Simulation summary

* gas-phase ion-pair formation e⁻ + IrCp(C2Me2)(CO) → IrCp(C2Me2)⁻ + CO⁺ + e⁻, C2Me2: 2-butyne: B2GP-PLYP-D3(BJ)//ωB97X-D3(BJ) (remark: not checked against measurements) thermodynamic threshold energy at 0 K 15.36 eV
* aluminum-doped TiO2 anatase (2 Al in place of titanium and 1 vacant oxygen site in 24 formula units), lowest-energy configuration in the search, zero-stress geometry, symmetry P2/m, a ≤ b along the parent anatase axes, single-domain crystal at constant strain, 0 K: DFT (LDA) (remark: the same calculation in r2SCAN+rVV10 missed its lab check) average total (electronic + ionic) dielectric constant 36.9, static ε_r (E ∥ a) 39.4, static ε_r along b 47.7, c-axis static κ 23.7
* non-crystalline InGaZnO4 formed by cooling at 3 kelvin per picosecond, O atom (bonded to 1 In, 1 Ga and 2 Zn; to 1 In, 1 Ga and 1 Zn without the defect; 2.53 Å from the defect) at interstitial H (charge -1; as a hydroxyl; nearest metals Zn at 2.3 Å, Zn at 2.5 Å, In at 2.6 Å, In at 2.6 Å and Ga at 3.0 Å): HSE06 on r2SCAN geometries (remark: such values missed their lab check; a learned potential made the glass; it may ionize in a larger cell; metals trap two of the electrons, and in HSE06 such forms are almost never as stable as charge +1) nuclear quadrupole coupling constant C_Q of ¹⁷O -2.20 MHz
* protonolysis reaction MoF6(g) + HI(g) → MoF5I(g) + HF(g): r2SCAN-D4//ωB97X-D3(BJ) (remark: the same calculation in ωB97M-V missed its lab check on transition metals' reaction enthalpies) 298 K reaction enthalpy 38.6 kJ mol⁻¹
* baddeleyite (ZrO2), nitrogen-on-oxygen substitution (N_O), charge +4, at a 3-fold site of O, C1 symmetry, local vibrational mode: the highest of 2: PBEsol at r2SCAN's lattice (remark: its lab check passed, but had no case like this) harmonic vibrational wavenumber 1100 1/cm
* β-Si3N4 (space group P63/m), C on N's site next to interstitial H, charge -1, spin 1/2, on the N site with 3 Si at a mean 1.74 Å, about Cs symmetry, nucleus: C with 1 H at 1.11 Å and 3 Si at 1.82 Å, part of the defect, 3.66 Å from the atom with the most spin: DFT-HSE06 (remark: this charge is never the stable one) A(¹³C) principal value (smallest in magnitude) -0.57 MHz, ¹³C hyperfine principal value A_2 (intermediate in magnitude) 0.58 MHz, ¹³C hyperfine principal value A_zz (largest in magnitude) -0.66 MHz, core-polarization contribution to the ¹³C isotropic hyperfine coupling constant 0.50 MHz
* gas-phase reaction NbBr2 → NbBr + Br: a collision-limit estimate on ωB97M(2)//PBE0-D3(BJ) (remark: not checked against measurements) upper-limit estimate of log10(k_∞ / s⁻¹) at T = 200 °C -32.3, upper-limit estimate of log10(k_∞ / s⁻¹) at T = 300 °C -23.9, upper-limit estimate of log10(k_∞ / s⁻¹) at T = 400 °C -17.9
* reaction Ir(acac)3(g) + 69/4 O2(g) → Ir(s) + 15 CO2(g) + 21/2 H2O(g), acac: acetylacetonate: optB88-vdW//rev-vdW-DF2 (remark: this method missed its lab check, putting depositions too far uphill) electronic energy change of the reaction, ΔE -70.88 eV, ΔG at 200 °C with each gas at 1 bar -75.35 eV, ΔG at 300 °C with each gas at 1 bar -76.32 eV, ΔG at 400 °C with each gas at 1 bar -77.30 eV
* the gas-phase dissociation BF2(NH3) → BF2 + NH3: PBE0-D3(BJ)//ωB97X-D3(BJ) (remark: not checked against measurements) bond dissociation energy (BDE) at 0 K 0.85 eV
* aqueous cleavage of the Si-N bond of SiF3-N(SiH3)2 (a cluster model of silicon nitride) by HO2⁻ (keeping its O-O bond), explicit solvation by 3 further H2O, 1 mol dm⁻³ etchant, by an associative mechanism: ωB97M-V/SMD//B3LYP-D4 (remark: this method missed its lab check; no saddle was found, so a constrained structure stands in for it) TS1 electronic energy relative to the free reactants (Si-O bond forms) -31.3 kJ mol⁻¹
* diamond cubic Si (space group Fd-3m, #227), gold-hydrogen pair (Au_Si–H_i), charge 0, spin 1, about Cs symmetry, nucleus: Si with 3 Si at 2.33 to 2.35 Å and 1 Au at 2.48 Å, 2.48 Å from the atom with the most spin, mean of 2 alike: r2SCAN on HSE06 geometries (remark: the ground state is unsure; the isotropic part lacks core polarization) isotropic part of the ²⁹Si hyperfine tensor -63.3 MHz, anisotropic HF interaction constant b for ²⁹Si (defined by A∥ = a + 2b) -16.0 MHz
* the gas-phase dissociation Ru(allyl)Cl(CO)2 → RuCl(CO)2 + allyl: r2SCAN-D4//ωB97X-D3(BJ) (remark: not checked against measurements) bond dissociation energy (BDE) at 0 K 2.11 eV